First-principles data

With HSE06 (partly with r2SCAN force constants) + T-matrix and Boltzmann transport, we obtain for Zr on C's site in 4H-SiC (space group P63mc) (4H polytype, quasi-cubic (k) C site, charge +2, Zr relaxed off the site, no free-carrier scattering, 1e20 defects/cm³) (remark: the same calculation in r2SCAN missed its lab check on dopants that give free carriers; from a small supercell, whose images affect the defect strongly) a mean phonon-defect scattering rate at 2 THz (mass perturbation only) of 0.69 ns⁻¹, a mean phonon-defect scattering rate at 3 THz (mass perturbation only) of 4.8 ns⁻¹, a mean phonon-defect scattering rate at 4 THz (mass perturbation only) of 26 ns⁻¹, a mean phonon-defect scattering rate at 6 THz (mass perturbation only) of 340 ns⁻¹, a mean phonon-defect scattering rate at 8 THz (mass perturbation only) of 96 ns⁻¹ and a mean phonon-defect scattering rate at 12 THz (mass perturbation only) of 70 ns⁻¹.